Task: estimate the r2SCAN result for Ti₂Si [No. 140].
Answer: majority-minus-minority spin polarisation of the current 0.00 %, minimum directional plasma frequency 2.58 eV, maximum plasma frequency over all directions 3.90 eV, resistivity–mean free path product 20.0 10⁻¹⁶ Ω m², best-axis resistivity scaling figure of merit ρ0 × λ 12.9 10⁻¹⁶ Ω m² and ρλ figure of merit along the least favorable axis 27.5 10⁻¹⁶ Ω m²

Task: estimate the r2SCAN+rVV10 result for a (0001)-oriented Sr₂PCl surface [No. 166].
Answer: IP 4.13 eV

Task: estimate the r2SCANh result for AgGaSnS₄ [No. 82].
Answer: ΔEf -0.57 eV per atom

Task: estimate the derived from AMSET without the carriers' screening of phonons (r2SCAN's bands fitted to HSE06's, with spin-orbit coupling), and from the phonons' Boltzmann equation (r2SCAN+rVV10) result for Mg₂CdS₃ [No. 36] (temperature: 300).
Answer: ZT_max (n-type, T = 600 K, κph scaled from 300 K) 0.0418